First-principles data

## BaSrAlTaO₆ [F4̄3m]
TASK results
remark: doubtful
hole mass (harmonic mean over directions): 1.203 m_e

## Y2SeS2 [C2/c]
PBEsol results
remark: doubtful
hole mass (harmonic mean over directions): 0.677 m_e